Calculated properties

HSE06 run on GdAgCu4 (F-43m), neutral H at an interstitial site, 24-atom cell (remark: doubtful: the result may have an error that comes from the set-up or the analysis) finished: largest single-site spin moment (m_max) = 7.114 μ_B
GAM run on Zr3AlC2 MAX phase (P63/mmc) finished: density of states within about 0.4 eV of the Fermi energy = 0.302 states/eV per atom
PBEsol run on RbSnCl2I (P-1), neutral Rb interstitial, 30-atom cell, from the pure elements finished: energy of formation = -0.54 eV
PET-MAD-S 1.6 (machine-learned potential) run on GaBiTe2(10-10) (R-3m), 7.6 Å film finished: specific surface energy = 0.35 J m-2
WC run on RbKAg2Te2 (P-3m1), (11-20) surface, 9.5 Å film finished: valence band maximum below the vacuum level = 4.20 eV
HSE06 run on ZnHfN2(110) (I-42d), 8.3 Å film finished: mean nearest-neighbour (NN) spacing = 2.002 Å, slab thickness d between the centres of the outermost atoms = 6.800 Å, smallest interatomic separation = 1.926 Å
HSE06 run on BaMgBiH (P3m1) finished: calculated largest energy gap near the Fermi level = 2.024 eV, calculated electronic gap between occupied and empty levels = 2.024 eV
r2SCAN run on GeO2 (Ima2), neutral O vacancy (site 2 of 3), 36-atom cell, Ge-rich finished: energy of formation = 0.90 eV